DFT results

According to HSE06 on r²SCAN geometries, an O atom (bonded to 1 In, 1 Ga and 2 Zn; 2.72 Å from the defect) at interstitial H (charge -1; as H on metal; nearest metals Zn at 1.8 Å, In at 2.0 Å, Ga at 2.8 Å, Ga at 3.1 Å and In at 3.2 Å) in amorphous InGaZnO4 (remark: such values missed their lab check; a learned potential made the glass; usually not the lowest form at this charge; the sign means little, as η is near 1) has an electric quadrupole coupling constant C_Q of the O-17 nucleus of -2.59 MHz.